Within B3LYP-D4/C-PCM, the first intermediate in the aqueous cleavage of the Si-H bond of Si(SiH3)F2-H (a cluster model of silicon) by NH2O⁻ (3 further explicit waters, etchant at 1 mol/L, associative path; at this point: adduct) is found to have a distance between the central Si and the leaving H of 1.490 angstrom, a length of the new Si-O bond of 1.815 angstrom and an angle between the newly formed bond and the leaving-group bond of 91 °. Within r²SCAN+rVV10, the band of the antisymmetric C-H stretch of CH3 bonded to Si (5 modes per cell) at the reacting site after the step O-H* + HfCl4 → O-HfCl3* + HCl on α-cristobalite SiO₂(101) surface with 2.4 trimethylsiloxy and 2.4 OH groups per nm² (1.6 nm² supercell) (remark: not checked against measurements; one of several forms of this termination; the product may have lower forms) is found to have a surface-normal component of the infrared intensity per cell of 1.9 km/mol. Within r²SCAN, a Ga atom (bonded to 5 O; 3.21 Å from the defect) at an O vacancy holding two H (charge +2; as one H on metal and a hydroxyl; the missing O was bonded to 1 In, 1 Ga and 1 Zn; nearest metals Ga at 2.1 Å, Zn at 2.2 Å, In at 2.7 Å, Ga at 2.8 Å and Zn at 3.1 Å) in non-crystalline In–Ga–Zn oxide with [In]:[Ga]:[Zn] = 1:4:1 (remark: such values missed their lab check; a learned potential made the glass) is found to have a ⁷¹Ga quadrupolar coupling constant C_Q of 20.7 MHz and an asymmetry parameter η of the electric field gradient tensor of 0.44. loss of one H from SiH₃OC(CH₃)(CHC(CH₃)(O))* to form SiH₂OC(CH₃)(CHC(CH₃)(O))* and H* on iridium (100) was studied in r²SCAN+rVV10//rev-vdW-DF2 (remark: not checked against measurements; a lower, chelated state may have been missed), where its reaction energy relative to isolated adsorbed species, without coadsorbate interactions equals -2.33 eV.